{"compound": "orthorhombic GaRhCoY₂", "space_group": "Imm2", "method": "r²SCAN", "electrons per atom (filled shells, Ga 4s)": 1.2, "band centre from the Fermi level (filled shells, Ga 4s) [eV]": -6.82, "electrons per atom (filled shells, Ga 4p)": 2.4, "band centre from the Fermi level (filled shells, Ga 4p) [eV]": -2.57}
{"compound": "tetragonal ZnPt₃Pd₁₂", "space_group": "P4/mmm", "method": "r²SCAN", "electrons per atom (filled shells, Pd 4d)": 9.3, "band centre from the Fermi level (filled shells, Pd 4d) [eV]": -2.65, "electrons per atom (filled shells, Pt 5d)": 9.0, "band centre from the Fermi level (filled shells, Pt 5d) [eV]": -2.94, "electrons per atom (filled shells, Zn 3d)": 10, "band centre from the Fermi level (filled shells, Zn 3d) [eV]": -6.93}
{"compound": "orthorhombic VNbO₄", "space_group": "Cmm2", "method": "r²SCAN+U", "electrons per atom (filled shells, Nb 4d)": 2.5, "band centre from the valence band top (filled shells, Nb 4d) [eV]": -5.70, "electrons per atom (filled shells, V 3d)": 3.0, "band centre from the valence band top (filled shells, V 3d) [eV]": -2.40, "electrons per atom (filled shells, O 2p)": 4.9, "band centre from the valence band top (filled shells, O 2p) [eV]": -4.36}
{"compound": "triclinic C₃H₆N₁₄O₂", "space_group": "P-1", "method": "r²SCAN+rVV10", "electrons per atom (filled shells, C 2p)": 2.0, "band centre from the valence band top (filled shells, C 2p) [eV]": -5.89, "electrons per atom (filled shells, H 1s)": 0.5, "band centre from the valence band top (filled shells, H 1s) [eV]": -7.89, "electrons per atom (filled shells, O 2p)": 4.5, "band centre from the valence band top (filled shells, O 2p) [eV]": -3.76}
{"compound": "BiSnSe", "space_group": "R3m", "method": "r²SCAN+rVV10", "electrons per atom (filled shells, Sn 5p)": 1.9, "electrons per atom (filled shells, Se 4p)": 4.5, "band centre from the Fermi level (filled shells, Se 4p) [eV]": -3.59}
{"compound": "triclinic Ba₂As₆O₁₁", "space_group": "P1", "method": "r²SCAN", "electrons per atom (filled shells, Ba 5p)": 5.9, "band centre from the valence band top (filled shells, Ba 5p) [eV]": -10.90, "electrons per atom (filled shells, As 4s)": 1.3, "band centre from the valence band top (filled shells, As 4s) [eV]": -7.07, "electrons per atom (filled shells, As 4p)": 1.8, "band centre from the valence band top (filled shells, As 4p) [eV]": -3.92}
{"compound": "trigonal Zn₂CaP₂", "space_group": "P-3m1", "method": "r²SCAN", "electrons per atom (filled shells, Zn 3d)": 10, "band centre from the valence band top (filled shells, Zn 3d) [eV]": -7.40, "electrons per atom (filled shells, P 3p)": 4.8, "band centre from the valence band top (filled shells, P 3p) [eV]": -2.88}
{"compound": "tetragonal IrRh₉Mn₂", "space_group": "P4/mmm", "method": "r²SCAN", "electrons per atom (filled shells, Mn 3d)": 5.5, "band centre from the Fermi level (filled shells, Mn 3d) [eV]": -2.83, "electrons per atom (filled shells, Rh 4d)": 8.2, "band centre from the Fermi level (filled shells, Rh 4d) [eV]": -2.96, "electrons per atom (filled shells, Ir 5d)": 7.8, "band centre from the Fermi level (filled shells, Ir 5d) [eV]": -3.75}
{"compound": "rhombohedral TaTi₃Te₈", "space_group": "R-3m", "method": "r²SCAN+rVV10", "electrons per atom (filled shells, Ti 3d)": 2.8, "band centre from the Fermi level (filled shells, Ti 3d) [eV]": -2.34, "electrons per atom (filled shells, Ta 5d)": 4.0, "band centre from the Fermi level (filled shells, Ta 5d) [eV]": -2.93, "electrons per atom (filled shells, Te 5s)": 1.8, "band centre from the Fermi level (filled shells, Te 5s) [eV]": -11.33}
{"compound": "triclinic Tm₂CuS₂O₁₄Te₂", "space_group": "P-1", "method": "r²SCAN+U", "electrons per atom (filled shells, Tm 5d)": 1.1, "band centre from the valence band top (filled shells, Tm 5d) [eV]": -3.70, "electrons per atom (filled shells, Cu 3d)": 9.2, "band centre from the valence band top (filled shells, Cu 3d) [eV]": -2.91, "electrons per atom (filled shells, Te 5s)": 1.4, "band centre from the valence band top (filled shells, Te 5s) [eV]": -7.83}
{"compound": "monoclinic WGaBaO₅", "space_group": "C2/c", "method": "r²SCAN+U", "electrons per atom (filled shells, Ba 5p)": 5.9, "band centre from the valence band top (filled shells, Ba 5p) [eV]": -12.07, "electrons per atom (filled shells, Ga 4s)": 0.5, "band centre from the valence band top (filled shells, Ga 4s) [eV]": -7.74, "electrons per atom (filled shells, Ga 4p)": 0.7, "band centre from the valence band top (filled shells, Ga 4p) [eV]": -5.39}
{"compound": "monoclinic SnLa₂Si", "space_group": "P2₁/m", "method": "r²SCAN", "electrons per atom (filled shells, La 5d)": 2.2, "band centre from the Fermi level (filled shells, La 5d) [eV]": -1.82, "electrons per atom (filled shells, La 4f)": 0.1, "band centre from the Fermi level (filled shells, La 4f) [eV]": -1.58, "electrons per atom (filled shells, Sn 5s)": 1.3, "band centre from the Fermi level (filled shells, Sn 5s) [eV]": -7.50}